DFT results

Q: What does RPBE//rev-vdW-DF2 give for the reaction Ir(C2H4)2(Cp)* → Ir(cyclo[CCHCHCHCH])(C2H4)2* + H* on Ir(211) precovered with 5.5 H per nm² (1.82 nm² of surface per periodic cell) (remark: the clean surface's value is doubtful; it binds differently on the clean surface)?
A: The energy of the transition state less that on the clean surface, both relative to the gas is 1.92 eV.

Task: estimate the r2SCAN+rVV10 result for the reaction Mo(cht)(CO)3 → Mo(cht)(CO)2* + CO (Mo(cht)(CO)3 = tricarbonyl(cycloheptatriene)molybdenum) at a full inhibitor layer of acetylacetone (enol) (bound by Hacac + OH* → C5H7O2* + H2O; 3.6 per nm²), less one molecule per cell, on amorphous Al$_2$O$_3$ surface bearing 7.2 OH groups per nm² (cell footprint 1.11 nm²) (remark: an unconfirmed saddle; one patch of a glass that a learned potential made; the slab has a lower form).
Answer: Bader charge of the reacting O atom at the transition state -1.36 e, Bader charge of the reacting Mo atom at the transition state 1.40 e and Bader charge of the reacting C atom at the transition state 1.13 e

Task: estimate the optB88-vdW//rev-vdW-DF2 result for MoO(OH)Br$_2$(ads) → MoOBr$_2$(ads) + OH(ads) on Mo(321) (remark: this method puts whole depositions too far uphill; a pose with a barely broken bond is lower).
Answer: reaction energy (each species adsorbed separately) -0.53 eV

Q: What does ωB97X-D3(BJ) give for the entrance-channel complex of the gas-phase WO2Cl2 + AlH3 → WH(O)2Cl + AlH2Cl exchange reaction (S = 0)?
A: The entropy at 298 K and 1 bar relative to the separated reactants is -147.1 J/(mol K), the W-Al distance (additional bond between the two reactants) is 2.82 Å, the W-Al Mayer bond order (additional bond between the two reactants) is 0.23, the O-Al distance (additional bond between the two reactants) is 1.81 Å, the O-Al Mayer bond order (additional bond between the two reactants) is 0.75 and the total Hirshfeld charge on the first reactant's atoms is -0.09 e.

Task: estimate the PBE0-D3(BJ)//ωB97X-D3(BJ) result for the gas-phase ion-pair formation e⁻ + Sn(CH2SiMe3)Cl3 → Sn(CH2SiMe3)Cl2⁺ + Cl⁻ + e⁻ (remark: not checked against measurements).
Answer: thermochemical threshold energy at 0 K 7.48 eV

Q: What does DFT (r2SCAN) give for an In atom (bonded to 6 O; 3.66 Å from the defect) at an O vacancy (charge 0; the missing O was bonded to 3 In; nearest metals In at 1.9 Å, In at 2.4 Å, In at 3.1 Å, In at 3.7 Å and In at 3.8 Å) in amorphous In2O3 (remark: not checked against measurements; a learned potential made the glass; the structure isn't a minimum in HSE06; it may ionize in a larger cell; includes a lasting rearrangement of the glass; with the core hole its sign may differ)?
A: The initial-state In 1s binding-energy shift (relative to its element's mean in the defect-free film) is 0.06 eV and the initial-state In 1s binding-energy shift (relative to the same atom without the defect) is -0.10 eV.

Task: estimate the r2SCAN+rVV10//rev-vdW-DF2 result for the CH$_2$CHC(O)CHC + O → CHCHC(O)CHC + OH reaction with all species adsorbed on Ru(0001) (remark: the same calculation in rev-vdW-DF2 missed its lab check).
Answer: activation barrier from the separately adsorbed reactants 1.83 eV

Q: What does B2GP-PLYP-D3(BJ)//ωB97X-D3(BJ) give for the gas-phase dissociative ionization e⁻ + AuMe(PMe3) → Au(PMe3)⁺ + CH3 + 2 e⁻ (remark: not checked against measurements)?
A: The thermochemical threshold energy at 0 K is 8.81 eV.